Calculated properties

When AuCu3-type YSn3 (Pm-3m) is calculated with DFT-r2SCAN, the CIELAB lightness L* is 88, the CIE a* is -1, the CIELAB b* (+ yellow, − blue) is 2 and the C* value in CIELAB color space is 2.
We ran DFT-r2SCAN on Ag<sub>4</sub>Ga<sub>2</sub>Zn (No. 71) and found that its CIELAB lightness L* is 88, its CIE a* is 3, its CIELAB b* (+ yellow, − blue) is 0.00 and its C* value in CIELAB color space is 3.
We ran DFT-r2SCAN on Mo<sub>3</sub>Zr (No. 123) and found that its CIELAB lightness L* is 81, its CIE a* is 4, its CIELAB b* (+ yellow, − blue) is 2 and its C* value in CIELAB color space is 5.
We ran DFT-r2SCAN on Ni<sub>4</sub>RuV (No. 63) and found that its CIELAB lightness L* is 87, its CIE a* is -1, its CIELAB b* (+ yellow, − blue) is 2 and its C* value in CIELAB color space is 2.
When PdPt3Zn4 (I4/mmm) is calculated with DFT-r2SCAN, the CIELAB lightness L* is 80, the CIE a* is 0.00, the CIELAB b* (+ yellow, − blue) is 6 and the C* value in CIELAB color space is 6.
When MgNbNi<sub>2</sub> (No. 123) is calculated with DFT-r2SCAN, the CIELAB lightness L* is 78, the CIE a* is 6, the CIELAB b* (+ yellow, − blue) is 5 and the C* value in CIELAB color space is 7.
When B<sub>2</sub>NiRu<sub>5</sub>Sc<sub>2</sub> (No. 127) is calculated with DFT-r2SCAN, the CIELAB lightness L* is 80, the CIE a* is 5, the CIELAB b* (+ yellow, − blue) is 7 and the C* value in CIELAB color space is 8.
We ran DFT-r2SCAN on La2ZnAl3 (P63/mmc) and found that its CIELAB lightness L* is 83, its CIE a* is -2, its CIELAB b* (+ yellow, − blue) is -1 and its C* value in CIELAB color space is 3.
When GaN<sub>2</sub>STi<sub>4</sub> (No. 187) is calculated with DFT-r2SCAN, the CIELAB lightness L* is 79, the CIE a* is -3, the CIELAB b* (+ yellow, − blue) is 7 and the C* value in CIELAB color space is 7.
When Ba<sub>2</sub>Ga<sub>4</sub>Pt<sub>3</sub>Rh (No. 115) is calculated with DFT-r2SCAN, the CIELAB lightness L* is 80, the CIE a* is 2, the CIELAB b* (+ yellow, − blue) is 7 and the C* value in CIELAB color space is 8.
When Na<sub>2</sub>PPd (No. 63) is calculated with DFT-r2SCAN, the CIELAB lightness L* is 59, the CIE a* is 10, the CIELAB b* (+ yellow, − blue) is 4 and the C* value in CIELAB color space is 10.
We ran DFT-r2SCAN on AsHfNi<sub>2</sub> (No. 194) and found that its CIELAB lightness L* is 73, its CIE a* is 1, its CIELAB b* (+ yellow, − blue) is 4 and its C* value in CIELAB color space is 4.
When AuBi<sub>2</sub>PtSr (No. 11) is calculated with r²SCAN+rVV10, the CIELAB lightness L* is 76, the CIE a* is -2, the CIELAB b* (+ yellow, − blue) is 4 and the C* value in CIELAB color space is 4.
We ran DFT-r2SCAN on Heusler PbPd<sub>2</sub>Y and found that its CIELAB lightness L* is 77, its CIE a* is 9, its CIELAB b* (+ yellow, − blue) is 26 and its C* value in CIELAB color space is 28.
We ran DFT-r2SCAN on Au2Be (I4/mmm) and found that its CIELAB lightness L* is 93, its CIE a* is -2, its CIELAB b* (+ yellow, − blue) is 19 and its C* value in CIELAB color space is 19.
When BMg<sub>8</sub>Rh<sub>4</sub> (No. 227) is calculated with DFT-r2SCAN, the CIELAB lightness L* is 81, the CIE a* is 1, the CIELAB b* (+ yellow, − blue) is 1 and the C* value in CIELAB color space is 1.
When Al<sub>3</sub>RhZr<sub>2</sub> (No. 166) is calculated with DFT-r2SCAN, the CIELAB lightness L* is 79, the CIE a* is 2, the CIELAB b* (+ yellow, − blue) is 7 and the C* value in CIELAB color space is 7.
We ran DFT-r2SCAN on Cr<sub>3</sub>GaTa<sub>2</sub> (No. 166) and found that its CIELAB lightness L* is 82, its CIE a* is -2, its CIELAB b* (+ yellow, − blue) is 2 and its C* value in CIELAB color space is 3.
When Ca<sub>3</sub>Se<sub>8</sub>Y<sub>5</sub> (No. 166) is calculated with DFT-r2SCAN, the CIELAB lightness L* is 49, the CIE a* is 37, the CIELAB b* (+ yellow, − blue) is 31 and the C* value in CIELAB color space is 48.
We ran DFT-r2SCAN on Ag<sub>2</sub>AlGa<sub>8</sub> (No. 12) and found that its CIELAB lightness L* is 88, its CIE a* is 0.00, its CIELAB b* (+ yellow, − blue) is -2 and its C* value in CIELAB color space is 2.
When PtSiSn<sub>2</sub>Sr (No. 107) is calculated with DFT-r2SCAN, the CIELAB lightness L* is 77, the CIE a* is 1, the CIELAB b* (+ yellow, − blue) is -5 and the C* value in CIELAB color space is 5.
We ran r²SCAN+rVV10 on Bi<sub>2</sub>Cu<sub>2</sub>LaO<sub>4</sub>S<sub>2</sub> (No. 139) and found that its CIELAB lightness L* is 54, its CIE a* is 8, its CIELAB b* (+ yellow, − blue) is -1 and its C* value in CIELAB color space is 8.
We ran DFT-r2SCAN on Ag<sub>8</sub>Cu (No. 162) and found that its CIELAB lightness L* is 96, its CIE a* is 1, its CIELAB b* (+ yellow, − blue) is 10 and its C* value in CIELAB color space is 10.
We ran DFT-r2SCAN on Al<sub>3</sub>GaSc<sub>2</sub> (No. 25) and found that its CIELAB lightness L* is 76, its CIE a* is 3, its CIELAB b* (+ yellow, − blue) is -2 and its C* value in CIELAB color space is 4.